Calculated properties

HSE06 hybrid DFT run on Al₂GaIr₆Zn₃ (space group Immm, No. 71) finished: V/N = 13 Å³/atom
HSEsol run on Au₂GeSSe₂ (space group Imm2, No. 44) finished: V/N = 23 Å³/atom
DFT (PBEsol) run on Au₂Pt₃ (space group P3̄m1, No. 164), +3% biaxial strain in the (11-20) plane finished: lowest optical phonon frequency at Γ (imaginary shown as negative) = 15.90 cm⁻¹
DFT-LDA run on AgCuIn₂S₄ (space group I4̄, No. 82) finished: theoretical direct band gap = 0.249 eV
r2SCAN+SOC run on Hf₂N₆Ti₃Zr (space group C2/m, No. 12), +1.6% uniaxial strain along [100] finished: V/N = 11 Å³/atom
r2SCAN meta-GGA run on BC₂In₂ (space group I4/mmm, No. 139) finished: ΔEf = 0.7 eV atom⁻¹
r2SCAN+D3(BJ)-ATM+SOC run on CuFrLiPo₂ (space group I4̄m2, No. 119) finished: V/N = 32 Å³/atom
PET-OMAD-S (machine-learned potential) run on AuGe₄Ni₄PdRh₂ (space group I4mm, No. 107), -0.8% biaxial strain in the (001) plane finished: E_strained − E_unstrained = 1.492 meV/atom, half-trace of the in-plane stress tensor (compression negative) = -2.303 GPa
r2SCAN+D3(BJ)-ATM+SOC run on Cs4AuI2Cl (space group P2/m) finished: V/N = 50 Å³/atom
rev-vdW-DF2 run on Cd₂Mg₂SSe₃ (space group P1, No. 1) (remark: doubtful: it includes the strain energy of another functional's geometry) finished: ΔEf = -0.9 eV atom⁻¹
PBEsol+DMFT run on Co₆Sn₃TiZr₂ (space group Immm, No. 71) finished: maximum long-time d-shell magnetic moment in the paramagnetic phase = 0.599 μ_B, max. d-shell μ_inst = 1.586 μ_B, quasi-particle mass in units of the bare band mass = 2.144
DFT (PBEsol) run on Zr2Hf3Ir (space group R-3m) finished: ΔEf = -0.4 eV atom⁻¹
DFT-LDA run on InSiTe₃ (space group P3̄1m, No. 162), +0.8% biaxial strain in the (0001) plane finished: E_strained − E_unstrained = 1.082 meV/atom, half-trace of the in-plane stress tensor (compression negative) = 0.744 GPa
HSE06 hybrid DFT run on AlNiZn (space group Imma, No. 74) finished: density of states within about 0.2 eV of the Fermi energy = 0.307 states/eV per atom
r2SCANh run on Ag₂BaTe₂ (space group P3̄m1, No. 164) finished: theoretical direct band gap = 1.927 eV
PBEsol0 run on Fe₂O₆Sr (space group P3̄1m, No. 162) (remark: not the ground state) finished: V/N = 12 Å³/atom